Computed values

Calculations on a neutral titanium-site vacancy (site 3 of 4) in trigonal Ti$_4$ZrHfN$_6$ [P3m1] (48-atom host supercell) with HSE12s yield an electronic DOS in a window of about ±0.4 eV centered on the Fermi energy of 0.291 states/eV per atom.
With PBEsol, we obtain for a neutral zinc-site vacancy in tetragonal ZnRu$_5$Nb$_4$ [P4/mmm] (40-atom host supercell) an electronic DOS in a window of about ±0.4 eV centered on the Fermi energy of 0.951 states/eV per atom.
Calculations on a hafnium-for-chromium substitution in Cu3Au-type Pt$_3$Cr (on 1 of 8 sublattice sites) with r2SCAN yield an electronic DOS in a window of about ±0.4 eV centered on the Fermi energy of 1.042 states/eV per atom, a spin polarization around the Fermi energy of 45.73 %, a net magnetic moment of the simulation cell (spin only) of 21.38 Bohr magnetons and a maximum atom-resolved spin moment of 3.291 Bohr magnetons.
With HSE06, we obtain for a niobium-for-copper substitution in L12-ordered CuAu$_3$ (on 1 of 8 sublattice sites) an electronic DOS in a window of about ±0.4 eV centered on the Fermi energy of 0.369 states/eV per atom.
Calculations on monoclinic Ir$_7$CdV$_8$ [C2/m] (distant pair) with AM05 yield an electronic DOS in a window of about ±0.4 eV centered on the Fermi energy of 0.949 states/eV per atom.
Calculations on a neutral tellurium-site vacancy in trigonal ZrHf$_2$S$_4$Te$_2$ [P$\bar{3}$m1] (36-atom host supercell) with MS-PBEl yield an electronic DOS in a window of about ±0.4 eV centered on the Fermi energy of 0.297 states/eV per atom.
Calculations on monoclinic Au$_4$Ti [C2/m] with MN15-L (remark: doubtful: the average over energy may be far from the value at the Fermi level itself, and can even change the other way) yield an electronic DOS in a window of about ±0.4 eV centered on the Fermi energy of 0.621 states/eV per atom.
Calculations on trigonal Au$_2$PdLa$_3$Mg$_3$ [P31m] with HSE06 yield an electronic DOS in a window of about ±0.4 eV centered on the Fermi energy of 0.723 states/eV per atom.
With PBEsol, we obtain for a neutral gold antisite on the aluminum site (5-fold site) in tetragonal Al$_3$AuPd$_4$La$_2$ [P$\bar{4}$m2] (40-atom host supercell) an electronic DOS in a window of about ±0.4 eV centered on the Fermi energy of 0.552 states/eV per atom.
With PBEsol, we obtain for a vanadium-for-iridium substitution (site 1 of 2) in orthorhombic IrTa [Pmma] (on 1 of 12 sublattice sites) an electronic DOS in a window of about ±0.4 eV centered on the Fermi energy of 0.801 states/eV per atom.
Calculations on Pd3PtNi6 [Pm] with r2SCAN yield an electronic DOS in a window of about ±0.4 eV centered on the Fermi energy of 0.898 states/eV per atom, a spin polarization around the Fermi energy of -64.21 %, a maximum atom-resolved spin moment of 1.011 Bohr magnetons and a Pt$_2$Ni$_3$–Pd$_2$Ni$_3$ mixing energy (Pm endmembers as reference) of 8.311 meV/atom.
Calculations on a platinum-for-silicon substitution in tetragonal iron disilicide (x_Pt = 6.25%) with HSEsol yield an electronic DOS in a window of about ±0.4 eV centered on the Fermi energy of 0.168 states/eV per atom.
With r2SCAN+rVV10, we obtain for a tungsten-for-tin substitution in D019 SnFe$_3$ [P6$_3$/mmc] (on 1 of 6 sublattice sites) an electronic DOS in a window of about ±0.4 eV centered on the Fermi energy of 0.653 states/eV per atom, a spin polarization around the Fermi energy of -36.73 %, a net magnetic moment of the simulation cell (spin only) of 45.67 Bohr magnetons and a maximum atom-resolved spin moment of 2.751 Bohr magnetons.
Calculations on a neutral In-on-Sr antisite in Sr2Pt4Zn3In [P-4m2] (30-atom cell) with HISS yield an electronic DOS in a window of about ±0.4 eV centered on the Fermi energy of 0.274 states/eV per atom.
With AM05, we obtain for orthorhombic ordered CoGa$_{0.25}$Al$_{0.75}$ [Pmmm] an electronic DOS in a window of about ±0.4 eV centered on the Fermi energy of 0.535 states/eV per atom.
With r2SCAN, we obtain for Bi substituting for Al (site 1 of 2) in D022 TaAl3 [I4/mmm] (1 in 27) an electronic DOS in a window of about ±0.4 eV centered on the Fermi energy of 0.236 states/eV per atom.